Simulation summary

Zn diffusion along the Σ = 5 symmetrical [001] tilt boundary on the (210) plane in body-centred cubic Mo / PBEsol (remark: the same calculation in r2SCAN missed its lab check) / E_seg relative to the most stable bulk Mo site (negative = bound) -0.56 eV